Simulation summary

Task: estimate the HSE06 result for Cu6Pt2Mn [No. 12] (remark: not the ground state).
Answer: density of states within about 0.2 eV of the Fermi level 0.249 states/eV per atom, spin polarisation near the Fermi level -5.16 % and largest spin moment on one atom 4.264 μB